Task: estimate the PET-OMat-S (machine-learned potential) result for Ir5Ni2RhZr8 (Cm, #8).
Answer: lowest Γ-point phonon frequency excluding acoustic modes (imaginary reported as negative) 55.02 cm-1